[r²SCAN] Ta5Cr in C2/m, No. 12, +2% uniaxial strain along [001] (remark: without LO-TO splitting): maximum zone-center phonon frequency (no LO-TO splitting) = 233 cm⁻¹
[GGA-PBEsol] Hf2W2N3 in Imm2, No. 44 (remark: without LO-TO splitting): maximum zone-center phonon frequency (no LO-TO splitting) = 639 cm⁻¹